Computed values

Compound  Space group  Method  ⟨d⟩ from the Ni site to its 12 NNs [angstrom]
AgAuNi₂  P2/m, no. 10  PBEsol  2.690
NiCrB₈  C2/m, no. 12  PBEsol  2.165
Ag₄Ni  C2/m, no. 12  PBEsol  2.780